Simulation summary

Crystal & Symmetry & Method & Remark & E$_{f}$ [eV atom⁻¹] \\
\hline
orthorhombic SSeW$_{3}$ & Cmcm, no. 63 & optB88-vdW & doubtful: it includes the strain energy of another functional's geometry & 0.00 \\
WMo2Cr & F-43m & MACE-MPA-0 (machine-learned potential) & - & 0.06 \\